Computed values

LDA+U gives Sr2AlAsO6 (Fm-3m) (remark: doubtful) a directionally averaged hole effective mass (harmonic mean) of 0.917 m₀.

DFT (PBEsol) gives CsRb2Au3Br6 (C2/m) (remark: doubtful) a directionally averaged hole effective mass (harmonic mean) of 1.562 m₀.

DFT (r2SCAN) gives BaZn3O4 (Cmmm) (remark: doubtful) a directionally averaged hole effective mass (harmonic mean) of 0.833 m₀.

r2SCAN+D3(BJ) gives SrCaSn2O6 (Imm2) (remark: doubtful) a directionally averaged hole effective mass (harmonic mean) of 1.874 m₀.

PBEsol+U predicts that SnHgTeSe (Cm) (remark: doubtful: the gap is so narrow that the bands may be inverted) has a directionally averaged hole effective mass (harmonic mean) of 0.603 m₀.

OFR2 predicts that AgAl2Se3I (Cm) has a directionally averaged hole effective mass (harmonic mean) of 1.024 m₀.

r2SCAN+rVV10 predicts that ordered GeI0.75Br1.25 (Cm) (remark: doubtful) has a directionally averaged hole effective mass (harmonic mean) of 1.449 m₀.

TPSS predicts that Al3PAs2 (I-4m2) has a directionally averaged hole effective mass (harmonic mean) of 0.288 m₀.

DFT (r2SCAN) gives RaSrSe2 (R-3m) (remark: doubtful: two programs disagree under PBEsol) a directionally averaged hole effective mass (harmonic mean) of 0.498 m₀.

HISS predicts that Ti2SiGeO8 (I-4m2) (remark: doubtful) has a directionally averaged hole effective mass (harmonic mean) of 1.270 m₀.

DFT-LDA predicts that Mg2CuGaS4 (I-42m) has a directionally averaged hole effective mass (harmonic mean) of 0.718 m₀.

DFT (PBEsol) predicts that cubic rubidium hexafluorogermanate (Fm-3m) (remark: doubtful) has a directionally averaged hole effective mass (harmonic mean) of 6.653 m₀.

optB86b-vdW predicts that Lu3O4Br (P4/mmm) has a directionally averaged hole effective mass (harmonic mean) of 1.169 m₀.

SG4 predicts that Cu3In2ScO6 (C2/m) (remark: doubtful) has a directionally averaged hole effective mass (harmonic mean) of 2.780 m₀.

DFT (r2SCAN) predicts that PbHg4S5 (Imm2) has a directionally averaged hole effective mass (harmonic mean) of 1.832 m₀.

TASK gives MgAl2Se4 (I-42m) a directionally averaged hole effective mass (harmonic mean) of 1.213 m₀.

DFT (PBEsol) gives Rb2SnCl4Br2 (I4/mmm) (remark: doubtful) a directionally averaged hole effective mass (harmonic mean) of 1.214 m₀.

DFT (PBEsol) gives InScGe2O7 (C2) a directionally averaged hole effective mass (harmonic mean) of 1.480 m₀.

HISS predicts that Zn2Cd2SeS2Te (Cm) has a directionally averaged hole effective mass (harmonic mean) of 0.348 m₀ and an excess enthalpy over a mechanical mixture of Cm Zn4SeS2Te and Cm Cd4SeS2Te of 3.508 meV per atom.

AM05 gives MgHg2Zn2S5 (R3m) a directionally averaged hole effective mass (harmonic mean) of 0.315 m₀.

DFT (r2SCAN) gives Sn2Ge4SeTe5 (P3m1) a directionally averaged hole effective mass (harmonic mean) of 0.531 m₀, a Voigt–Reuss–Hill shear modulus of 20.89 GPa, a VRH Young's modulus of 50.98 GPa, a C11 of 84.04 GPa and a C12 of 19.33 GPa.

DFT-LDA gives CsRb2TlCl4 (P2/m) (remark: doubtful) a directionally averaged hole effective mass (harmonic mean) of 1.628 m₀.

DFT (r2SCAN) predicts that Sn3GeS2Se6 (P3m1) has a directionally averaged hole effective mass (harmonic mean) of 0.568 m₀.

DFT (PBEsol) predicts that Sr2GaNbO6 (I4/m) (remark: doubtful) has a directionally averaged hole effective mass (harmonic mean) of 1.675 m₀.